Simulation summary

Compound & Symmetry & Case & Functional & Remark & γ$_{surf}$ [J/m^2] \\
\hline
(151) Ni$_{9}$Sn surface & Cmmm & - & DFT-r2SCAN & - & 1.8 \\
CoMnTe & F-43m & (110) surface & DFT-r2SCAN & - & 1.1 \\
(10$\bar{1}$1) AlNbN$_{2}$ surface & P6$_{3}$/mmc & - & DFT-r2SCAN & - & 2.6 \\
(100) K$_{18}$VAs$_{5}$S$_{24}$ surface & P$\bar{4}$ & - & DFT-r2SCAN & - & 0.3 \\
(001) ordered Cs$_{0.25}$K$_{0.5}$Li$_{0.25}$Ge$_{0.5}$Si$_{0.5}$ surface & Pnma & - & DFT-r2SCAN & - & 0.2 \\
(01$\bar{1}$) La$_{4}$SbO$_{4}$I surface & P$\bar{1}$ & - & r2SCAN+D4 & - & 0.8 \\
(100) antiperovskite Fe$_{3}$PtN surface & - & - & DFT-r2SCAN & - & 1.8 \\
(101) VFeP surface & Pnma & - & DFT-r2SCAN & - & 2.5 \\
Heusler Pd2TiSn & Fm-3m & (110) surface & DFT-PBEsol & - & 1.4 \\
BiRuO4 & C2 & (20-1) surface & r2SCAN+rVV10 & perhaps lowered by a distortion & 0.9 \\
(120) ordered Hg$_{0.25}$Zn$_{0.75}$S surface & Pmn2$_{1}$ & - & DFT-r2SCAN & - & 0.4 \\
(10$\bar{1}$0) tungstia surface & P31c & - & r2SCAN+rVV10 & may be polar & 2.1 \\
Cr2Zn & P-3m1 & (0001) surface & DFT-r2SCAN & - & 1.9 \\
(105) Co$_{5}$SiB$_{2}$ surface & I4/mcm & - & DFT-r2SCAN & - & 2.6 \\
BiInS2 & P21/m & (101) surface & r2SCAN+rVV10 & - & 0.4 \\
Ac2O2Se & Pnma & (012) surface & r2SCAN+rVV10 & - & 1.1 \\